First-principles data

Within r²SCAN, thortveitite-type Sc₂Si₂O₇ is found to have a root-mean-square displacement of Sc along one axis at 298 K of 0.064 angstrom, a root-mean-square displacement of Si along one axis at 298 K of 0.060 angstrom and a root-mean-square displacement of O along one axis at 298 K of 0.084 angstrom.
monoclinic MgMn₂S₄ (P2/m) was studied in r²SCAN and HSE06, where its frequency of the strongest IR mode equals 306 cm⁻¹, its intensity of the strongest IR band equals 1148 km/mol, its total infrared intensity equals 3026 km/mol and its highest polar longitudinal optical phonon frequency equals 386 cm⁻¹.
orthorhombic CsAlCl₄ (Pnma) was studied in r²SCAN and r²SCAN+rVV10, where its electronic part of the relative permittivity (εel) equals 2.47, its n equals 1.57, its linear birefringence equals 0.007, its below-gap reflectance equals 0.049, its electronic polarizability volume equals 14.6 Å³ per formula unit and its highest polar longitudinal optical phonon frequency equals 537 cm⁻¹.
monoclinic Sc₃AsTe₃ (P2₁/m) (at 300 K) was studied in r²SCAN+rVV10, where its cubic anharmonic force as a percentage of the harmonic force at classical thermal displacements equals 18, its 100 × τ_4ph⁻¹/τ_total⁻¹ for heat-carrying modes equals 5 and its off-diagonal contribution to lattice thermal conductivity in percent equals 3.